DFT results

Compound; Symmetry; Method; Result
lithium oxide LiO2; Pbca; r²SCAN; "elastic stiffness C11 106 GPa; elastic stiffness C12 28.2 GPa; elastic stiffness C13 23.9 GPa; elastic stiffness C22 126 GPa; elastic stiffness C23 22.0 GPa; elastic stiffness C33 49.8 GPa"
RbVF4; Cmmm; r2SCAN+U; "average Bader charge of Rb 0.93 e; average Bader charge of V 2.14 e; average Bader charge of F -0.77 e"